Calculated properties

At the r2SCAN level, the (001) surface of TlFeBr4 (thallium iron bromide) (space group No. 52) (d_slab = 10.1 Å) (remark: not the ground state) shows an IP of 7.1 eV.